Simulation summary

When interstitial N at the (101)[010] symmetric tilt grain boundary in θ-CuAl2 (1.08 solute atoms per nm²) is calculated with r2SCAN + Landauer transport (remark: this method missed its lab check on pure metals' clean boundaries; a lower structure of the clean boundary exists; may not be converged), the increase in resistance-area product over the clean boundary is 0.054 fΩ m², the AR is 0.723 fΩ m², the R̄ is 41.4 % and the Landauer conductance divided by cross-sectional area is 0.5727 ×10¹⁵ S/m².

When the reaction EtOH → OEt* + H* (by O-H scission, opening one of the surface's Si-N bonds; EtOH = ethanol) on β-phase Si3N4(0001) covered by 6.0 OH and 6.0 NH per nm² (10 Pa gas pressure, 1.50 nm² cell) is calculated with transition-state theory on ωB97M-V//r2SCAN+rVV10 (remark: r2SCAN+rVV10 missed its lab check on sticking probabilities; the slab has a lower form; with estimated vibrations), the base-10 logarithm of the unimolecular rate constant from the adsorbed state in s⁻¹ at 250 °C is -9.7.

We ran r2SCAN-D4/SMD//B3LYP-D4 with no outer waters on complex formation in water (HF + [WOF6]²⁻ → [WF7(OH)]²⁻) (remark: not checked against measurements, and ωB97M-V/SMD's mean absolute error on binding constants is 8.1 log units) and found that its log K_eq at 25 °C is -13.0.

We ran r2SCAN + T-matrix and Boltzmann transport on a S-on-As substitution (S_As) in cubic boron arsenide (defects of charge +1 at 1 × 10²⁰ cm⁻³, no scattering by free electrons or holes) (remark: this method missed its lab check on dopants that give free carriers) and found that its κ_L at 200 K is 347 W m⁻¹ K⁻¹, its κ_L at 400 K is 211 W m⁻¹ K⁻¹ and its κ_L at 600 K is 161 W m⁻¹ K⁻¹.

We ran HSE06 + transition-state theory with a kT/h prefactor on a Si dangling orbital (•Si≡Ge2O) in the near-interface region of HfO2/SiO2 on (001)-oriented Si0.75Ge0.25 strained to the Si lattice (0.4 Å into the Si0.75Ge0.25 from interface 4, the lower (001) face of Si0.75Ge0.25 against SiO2, total charge 0, reaction: Si-H + H2O → Si-OH + H2) (remark: one path at one site in one model; more than one step, with one saddle converged; the products have a lower arrangement; not checked against measurements) and found that its log10 of the ZPE-corrected reverse rate constant in s⁻¹ at 125 °C is -5.0 and its log10 of the ZPE-corrected reverse rate constant in s⁻¹ at 400 °C is 2.6.

We ran HISS on a complex of a Zn vacancy and added H near the a-Al2O3/a-InGaZn4O7 heterointerface (d_int = 2.4 Å (in a-InGaZn4O7, from interface #1)) (remark: one site in one model; the same calculation in HSE06 missed its lab check) and found that its (+1/-1) charge transition level above the a-InGaZn4O7 VBM is 1.49 eV.

We ran r2SCAN with HSE06 band edges on H on O's site in wurtzite BeO (P63mc) (with the pure elements as reservoirs) (remark: not checked against measurements) and found that its E_form (E_F at midgap) is 6.71 eV and its defect charge state q (E_F at midgap) is 1 e.

We ran rev-vdW-DF2 on the reaction Ru(PhEt)* + O* → Ru* + cyclo[C(CH2CH3)CH(O)CHCHCHCH]* on Ru(10-15) (PhEt: ethylbenzene) (remark: this method missed its lab check; the barrier may be too low, as DFT didn't follow the whole path; a much lower path may exist; only an estimate, as no saddle converged) and found that its barrier height from the separately adsorbed reactants is 3.13 eV.

When wurtzite-type GaN with magnesium substituted on 25% and germanium on 25% of the cation sites (zero pressure, one Ga24Mg12Ge12N48 SQS) is calculated with HSE06 (remark: not checked against measurements), the electromechanical coupling factor kt² is 2.8 %.

When the gas-phase reaction Hf(iPr)Cl3 → HfHCl3 + propene is calculated with ωB97M(2)//PBE0-D3(BJ) (remark: not checked against measurements), the Δ‡H at 298 K (one step) is 127.6 kJ mol⁻¹.

We ran DD-PBE0 on HSE06 geometries on the N–Ge complex (N_Si–Ge_Si) in diamond cubic silicon (charge 0, spin 1/2, about C3v symmetry, nucleus: Si with 3 Si at 2.34 to 2.35 Å and 1 Ge at 2.37 Å, 2.37 Å from the atom with the most spin, mean of 3 alike) (remark: sensitive to the k-mesh; the isotropic part lacks core polarization) and found that its isotropic hyperfine constant a(²⁹Si) is 5.37 MHz and its anisotropic ²⁹Si hyperfine constant b (A∥ = a + 2b) is -2.63 MHz.

We ran r2SCAN+rVV10 on rescaled r2SCAN geometries on an interstitial B atom (B_i) in cubic trinickel silicide (Pm-3m, cubic) (in equilibrium with B2H6 and H2 at 1 bar each, compound phases excluded) (remark: not checked against measurements) and found that its base-10 logarithm of the solid solubility of boron at 100 °C in atoms per matrix atom is -7.0.

We ran transition-state theory on ωB97M-V//r2SCAN+rVV10 on the reaction [C4H9O3P]H* + Ru(EtCp)(dmpd) → [C4H9O3P]Ru(EtCp)* + Hdmpd (Ru(EtCp)(dmpd) = (2,4-dimethylpentadienyl)(ethylcyclopentadienyl)ruthenium) at a full inhibitor layer of butylphosphonic acid (bound by BuPO3H2 + OH* → PC4H10O3* + H2O; 3.4 per nm²) on non-crystalline SiO2 with 4.1 surface OH groups per square nanometer (10 Pa gas pressure, 1.45 nm² cell) (remark: not checked against measurements; a higher saddle may lie on the way; an unconfirmed saddle; one patch of a glass that a learned potential made; the product can fall back, so it assumes a further step that takes 1 s; the separated products may be too high; the slab has a lower form; with estimated vibrations) and found that its log₁₀ of the net reaction rate per surface site (s⁻¹) at 150 °C, side reactions ignored is -9.6, its log₁₀ of the net reaction rate per surface site (s⁻¹) at 250 °C, side reactions ignored is -8.2 and its log₁₀ of the net reaction rate per surface site (s⁻¹) at 350 °C, side reactions ignored is -7.1.

We ran r2SCAN ΔSCF on r2SCAN+rVV10 geometries on a Si atom (in ClSi; bonded to Cl, and to 3 Co of the surface) of reacted Si2Cl6 (split into Cl3Si2 (on Co) and 3 × Cl (on Co)) on bare Co(0001) (coverage 1.19 per nm²) (remark: not checked against measurements; other products may be lower) and found that its ΔBE(Si 2p3/2) vs. Si bonded to 3 Cl and Si in Si2Cl6(g) after adding Φ of the adsorbate-free surface is -4.30 eV, its Si 2p3/2 BE shift due to initial-state effects (reference: Si attached to 3 Cl and one other Si in an isolated Si2Cl6 molecule, after addition of the work function of the surface without adsorbate) is -1.11 eV and its final-state contribution to the Si 2p3/2 core-level shift relative to Si bonded to 3 Cl and Si in gas-phase Si2Cl6 after adding the work function of the adsorbate-free surface is -3.19 eV.

When an interstitial H atom (H_i) in cubic In3AlAs4 (P-43m, cubic) (ordered alloy, chemical potentials referenced to the elemental phases) is calculated with rev-vdW-DF2 with HSE06 band edges (remark: a lower state may be missing; not checked against measurements), the E_form (E_F at midgap) is 0.98 eV and the defect charge state q (E_F at midgap) is 1 e.

We ran rev-vdW-DF2 on AsH3 on W(110) precovered with 0.5 ML O in threefold hollow sites, (2×1) cell (coverage 0.88 per nm², reacted: split into AsH2 (on W) and H (on W), 1 As-H bond opened) (remark: not checked against measurements; other products may be lower) and found that its ΔE_ads, reactive, from the gas phase (exothermic < 0) is -1.57 eV.

When the reaction Hf* + 4 Cl* + HNMe2(g) → Hf vacancy + HfCl3(NMe2)(g) + HCl(g) at a top Hf atom (originally bonded to 4 O and 3 Cl) on surface-chlorinated monoclinic HfO2(-111) (Cl coverage: 9.2 atoms/nm²) (simulation cell with a 1.31 nm² cross-section parallel to the surface) is calculated with ωB97M-V//r2SCAN+rVV10 (remark: r2SCAN+rVV10 missed its lab check on which materials etch; includes the strain of a crowded layer; may include a rearrangement of the surface), the ΔE_overall per atom removed is 2.51 eV.

We ran LAK on r2SCAN geometries on an O atom (bonded to 2 Ga and 1 Zn; 3.44 Å from the defect) at an O vacancy (charge 0; the missing O was bonded to 1 Ga and 2 Zn; nearest metals Ga at 1.4 Å, Zn at 1.6 Å, Zn at 2.2 Å, Ga at 3.1 Å and Ga at 3.5 Å) in a-GaZnO (Ga:Zn = 1:1) (remark: such values missed their lab check; a learned potential made the glass) and found that its NQCC C_Q for ¹⁷O is 4.77 MHz.

When Co substitutional at the Mo site of freestanding single-layer 2H-MoTe2 is calculated with rev-vdW-DF2 (remark: a lower bound, as the guest's own compounds aren't counted; not checked against measurements), the neutral defect formation energy under Mo-rich conditions, with μ_Co referenced to hcp Co is 1.92 eV and the neutral defect formation energy under Te-rich conditions, with μ_Co referenced to hcp Co is 1.39 eV.

We ran r2SCAN+rVV10 on one Ar atom in a-AlN (TS geometry at one supercell's bottleneck, ringed by 5 Al and 5 N atoms and centred 1.68 Å from the nearest atom of the empty host, with a closest Ar–N contact of 2.36 Å) (remark: a learned potential made the glass; bonds of the glass change; a lower path may be missing) and found that its rigid-host harmonic ω_max of the guest is 370 cm^-1 and its ω_harm of the guest (2nd highest mode, fixed host) is 280 cm^-1.

When the gas-phase dissociation In(allyl)Me2⁻ (rearranged) → In(allyl)Me + CH3⁻ is calculated with ωB97M-V//ωB97X-D3(BJ) (remark: not checked against measurements), the ΔE of dissociation at 0 K is 3.10 eV.

We ran LDA on the polar o-phase of Hf0.5Zr0.5O2 (Pca2₁) (zero stress, single Hf16Zr16O64 SQS cell, homogeneous polarization switching with polar and spacer layers interchanged) (remark: not checked against measurements) and found that its c-axis spontaneous polarization, half the polarization change on switching is 56.6 μC/cm2.

When gaseous Ba(C5Me5)2(thf)2 (from the crystal with space group C2/c, 4 formula units per primitive cell) is calculated with rev-vdW-DF2, the net dipole moment is 8.46 D, the mean Ba–O bond distance is 2.804 Å and the mean Ba–C bond distance is 2.977 Å.

When Pca2₁ Hf0.5Zr0.5O2 with Ga on 12.5% and Ta on 12.5% of the cation sites (fully relaxed, one Hf12Zr12Ga4Ta4O64 special quasirandom structure (SQS), single-domain, x_1 along the long axis and x_3 along P, with P referenced to fluorite) is calculated with LDA (remark: not checked against measurements; uncertain, as one strain is very soft; functionals disagree widely), the piezoelectric coefficient d33 is -2.6 pm/V.